| compound | symmetry | system | functional | remark | result |
|---|---|---|---|---|---|
| atomic H adsorbed on Si-terminated tetragonal WSi2(112) precovered with 8.0 Cl per nm² | - | 1.24 nm² cell | optB88-vdW//rev-vdW-DF2 | the same calculation in rev-vdW-DF2 missed its lab check on clean surfaces; the surface itself rearranges; the layer rearranges into a lower form than its reference; may include a further rebuilding of the surface | E_form (ref. H2(g)) 0.14 eV; shift in adsorption energy vs. the clean surface (positive if weaker) 0.72 eV |
| non-crystalline In–Ga–Zn oxide with [In]:[Ga]:[Zn] = 1:4:1 | - | Ga atom (bonded to 4 O; 3.81 Å from the defect) at an O vacancy holding one H (charge -1; as H on metal; the missing O was bonded to 1 In and 2 Ga; nearest metals Ga at 1.8 Å, Ga at 2.0 Å, In at 2.5 Å, Zn at 3.3 Å and Ga at 3.4 Å) | LAK on r2SCAN geometries | such values missed their lab check; a learned potential made the glass; it may ionize in a larger cell; metals trap two of the electrons, and in HSE06 such forms are almost never as stable as charge +1 | C_Q (e²qQ/h) of ⁷¹Ga 12.8 MHz |
| zirconium disilicide (ZrSi2) | Cmcm, orthorhombic | Cd_i diffusion, axes c < a < b | r2SCAN | - | Bader atomic charge of cadmium in the transition-state configuration -0.38 e; Cd magnetic moment at the saddle point 0 Bohr magnetons; relaxation volume at the saddle point 26.2 Å^3; shortest Cd-Si interatomic distance at the saddle point 2.40 angstrom; shortest Cd-Zr interatomic distance at the saddle point 2.88 angstrom |
| α-cristobalite SiO2(101) with 4.9 single silanols per nm² | - | band of the Si-O stretch of OH bonded to Ru and Si (one mode per cell) at the reacting site after the step O-Ru(C5H5)* + HCOOH → O-Ru(O2CH)* + CpH (earlier: RuCp2 binds at O-H and loses Cp as CpH), 1.6 nm² cell | rev-vdW-DF2 | not checked against measurements; the product may have lower forms; less sure, as it couples to atoms that were held | IR intensity per cell with the field normal to the surface 16 km/mol |
| initially bare anatase TiO2(101), after adsorbing 7.8 HCl per nm² | - | reaction HCl(g) → HCl(surface, split or whole), 1.16 nm² cell | rev-vdW-DF2//r2SCAN+rVV10 | not checked against measurements; a rebuilt layer, which a real surface needn't reach | ΔEr averaged over coverage from 0 to this value -0.83 eV; avg. reaction energy, initial coverage 5.2 nm⁻², final coverage as stated -0.36 eV |
| amorphous indium gallium oxide with an atomic In:Ga ratio of 1:5 | - | O atom (bonded to 1 In and 2 Ga; 2.75 Å from the defect) at interstitial H (charge -1; as a hydroxyl; nearest metals Ga at 2.6 Å, Ga at 2.7 Å, Ga at 2.8 Å, Ga at 2.9 Å and Ga at 3.0 Å) | HSE06 on r2SCAN geometries | such values missed their lab check; a learned potential made the glass; metals trap two of the electrons, and in HSE06 such forms are almost never as stable as charge +1; includes a lasting rearrangement of the glass | electric quadrupole coupling constant C_Q of the O-17 nucleus 6.29 MHz |
| InAlP2 | P-4m2, tetragonal | Fe at the In position | DD-RSH-CAM | - | shortest Fe–P separation, defect charge 0 2.42 angstrom; off-centre displacement of the Fe atom at charge 0 0.00 angstrom; shortest Fe–P separation, defect charge -1 2.46 angstrom; off-centre displacement of the Fe atom at charge -1 0.01 angstrom |
| nickel monosilicide (NiSi) | Pnma, orthorhombic | V_Ni–C complex, C next to 4 Si and 1 Ni | r2SCAN | not checked against measurements | binding energy of interstitial carbon to the vacancy excluding ZPE (positive for attraction) 1.88 eV; Eb of interstitial C to the vacancy (with ZPE, Eb > 0 for attraction) 1.89 eV |
| wurtzite BeO | P63mc | B on Be's site next to a vacancy of O, charge +1, atom: O with 1 B at 1.53 Å and 3 Be at 1.71 to 1.74 Å, 1.5 Å from the defect | r2SCAN ΔSCF | such values missed their lab check | O 1s core-level binding energy shift from the defect-free crystal 1.21 eV; O 1s BE shift due to initial-state effects, relative to the perfect lattice 1.56 eV; screening contribution to the O 1s binding-energy shift with respect to the pristine crystal -0.35 eV |
| diamond cubic silicon | Fd-3m, cubic | substitutional Bi, charge 0, spin 1/2, about Td symmetry, nucleus: Si with 4 Si at 2.36 Å, 5.91 Å from the atom with the most spin, mean of 24 alike | HSE06 | the cell is far too small for this state; rough, as it's sensitive to the k-mesh; the isotropic part lacks core polarization | isotropic part of the ²⁹Si hyperfine tensor -6.79 MHz; anisotropic ²⁹Si hyperfine constant b (A∥ = a + 2b) -0.14 MHz |
| reaction WH2Cp2(g) + 13 O2(g) → W(s) + 10 CO2(g) + 6 H2O(g) | - | - | ωB97M-V with measured sublimation enthalpies | this method missed its lab check | heat of reaction at 298 K (ΔH) -57.59 eV |
| Si on C's site near the interface of SiO2 on 4H-SiC(1-100) | - | 1.0 Å into the 4H-SiC from interface 2, at a site bonded to 4 Si, Fermi level at the VBM of 4H-SiC, against Si and graphite | r2SCAN | one site in one model; not checked against measurements | defect formation energy in charge state +1 3.75 eV; defect formation energy in charge state 0 3.94 eV |